## amorphous SiO2 surface with an OH density of 4.1 nm⁻², MoO2Cl2 adsorbed on a full inhibitor layer of ethanol (bound by EtOH + OH* → C2H5O* + H2O; 3.4 per nm²), less one molecule per cell,, 1.45 nm² supercell, gas pressure 10 Pa
transition-state theory on r2SCAN+rVV10 results
remark: not checked against measurements; one patch of a glass that a learned potential made; the slab has a lower form; with estimated vibrations
log₁₀ of the equilibrium fractional surface coverage of the undissociated molecule at 400 °C, reactions excluded: -7.9